First-principles data

When 3C-SiC:NV⁻ (side C, strain ε = (+1.2%, +2%, −2%)) is calculated with r2SCAN energies of spin-polarised determinants, the singlet energy relative to the triplet is 0.057 eV. When NV⁻ in (+2, +2, −1)%-strained diamond is calculated with r2SCAN energies of spin-polarised determinants, the singlet energy relative to the triplet is 0.27 eV. When the negatively charged NV center with a back tin atom in cubic SiC strained by (0%, 0%, +1%) at ¹³C and ²⁹Si abundances of 2.1% and 2.2% is calculated with r2SCAN broken-symmetry total energies, the singlet energy relative to the triplet is 0.16 eV.